| compound | system | theory | remark | result |
|---|---|---|---|---|
| Sr-doped anatase TiO2 with 1 Sr substituting for Ti and 1 oxygen vacancy per 8 formula units | most stable of the configurations tested, unstressed, P1 space group, axes in the ideal anatase setting with a ≤ b | DFT (PBEsol) | not checked against measurements; the anatase cell is probably only metastable; the anatase cell is partly reconstructed; includes local shifts around the defects | mean Ti polar displacement ⟨ua⟩ 0.088 Å; mean polar off-centring of titanium along the b axis 0.097 Å; c component of the average Ti polar displacement 0.163 Å; ionic polarisation using formal charges 31.7 μC cm⁻² |
| a-InGaZnO (In:Ga:Zn = 1:3:6) | Zn atom (with a share of the trapped electrons; neighbours O at 1.99, 2.00 and 2.07 Å; nearest metal Zn at 2.50 Å; 1.88 Å from the defect) at an O vacancy (charge 0; the missing O was bonded to 1 Ga and 3 Zn; nearest metals Zn at 1.5 Å, Zn at 1.6 Å, Zn at 1.9 Å, Ga at 2.6 Å and Zn at 3.1 Å) | HSE06 ΔSCF on r²SCAN geometries | not checked against measurements; a learned potential made the glass; includes a lasting rearrangement of the glass | Zn 2p binding energy relative to the average for zinc in the defect-free film -0.21 eV |
| a free-standing (111) film of 5 cation layers cut from cubic (fluorite, Fm-3m) CeO2 | with 5 H2O taken up on each face per 51 Å² cell | PBEsol on r²SCAN+rVV10 geometries | not checked against measurements | energy relative to the bulk cubic (fluorite, Fm-3m) phase and free H2O at 0 K -117.5 meV per cation |
| polar orthorhombic (Pca21) HfO2 with Mg on 3.12% of the cation sites and compensating vacancies on 1.56% of the O sites | (111) film at +2% biaxial strain, one quasi-random Hf31MgO63 cell, single domain, axis 1 the long one and 3 along the polarization as counted from fluorite | r2SCAN meta-GGA | not checked against measurements | second-order elastic constant C44 80 GPa; second-order elastic constant C55 58 GPa; second-order elastic constant C66 104 GPa |
| glassy Ga2O3 | O atom (of a hydroxyl; neighbours Ga at 1.86 Å (which has 4 O), Ga at 1.96 Å (5 O); H at 0.994 Å; 0.99 Å from the defect) at interstitial H (charge +1; as a hydroxyl; nearest metals Ga at 2.4 Å, Ga at 2.5 Å, Ga at 2.6 Å, Ga at 2.7 Å and Ga at 3.2 Å) | HSE06 on r²SCAN geometries | such values missed their lab check; a learned potential made the glass | NQCC C_Q for ¹⁷O 6.43 MHz; quadrupolar asymmetry parameter ηQ 0.62 |
| bare W(110) | surface W atom (bonded to 10 W, and to 2 C of the adsorbate; 0.1 Å above the adsorbate-free surface's top heavy atom; one of 2 alike) beside intact adsorbed PhSH, coverage 0.88 per nm² | RPBE ΔSCF on r²SCAN+rVV10 geometries | its lab check passed, but had no case like this; at best metastable, as a reacted form is lower | W 4f7/2 XPS peak position on a Fermi-referenced binding-energy scale calibrated with one measured line 31.23 eV; tungsten 4f7/2 core-electron binding energy shift (ΔCEBE) from the same level in the substrate -0.17 eV |
| amorphous Si44N62H26 (a model of SiN:H at 20 at.% H concentration) | one Ar atom, energetically preferred site in one glass model, centered 3.26 Å from the nearest atom of the unperturbed network, closest approach Ar–H at 3.26 Å, guest at rest | r²SCAN+rVV10 | the glass is a bond-switching model | guest harm. vib. freq. (highest, glass fixed) 50 cm-1; 2nd highest harmonic frequency from the guest-only partial Hessian 30 cm-1 |
| Si(100)-(2×1):H with one H per dimer atom | reaction Si-H* + AsH3 → Si-AsH2* + H2, 1.18 nm² supercell | optB88-vdW//r²SCAN+rVV10 | r2SCAN+rVV10 missed its lab check on barriers | activation energy Ea referenced to the adsorbed state 1.97 eV; apparent barrier (transition state vs. separated reactants) 1.70 eV |